DFT results

tetragonal Al2SbBi (110) surface (space group I-42d), film 4.4 angstroms in thickness | r2SCAN+rVV10 | ionization energy 5.1 eV
trigonal ordered In0.5Ga1.5NAs (11-20) surface (space group P3m1), film 9.1 angstroms in thickness | TM | ionization energy 4.6 eV
β-B2O3 (space group Cmc21), (010) surface, 6.9 Å film | HISS | ionization energy 10.0 eV
monoclinic CaOCl (space group C2/m), two-dimensional crystal, 1 ML | vdW-DF-C09 | ionization energy 7.4 eV